Within GGA-PBEsol, monoclinic HfTiTa2Si8 (Pm) is found to have a D(E) averaged from about 0.4 eV below to about 0.4 eV above EF of 0.411 states/eV per atom.
orthorhombic NaBiS2 (100) (Fdd2) (film 9.9 angstroms in thickness) was studied in GGA-PBEsol, where its average nearest-neighbour interatomic distance equals 2.683 Å, its separation of the film's two opposite outermost atomic planes equals 7.960 Å and its shortest nearest-neighbor distance equals 2.616 Å.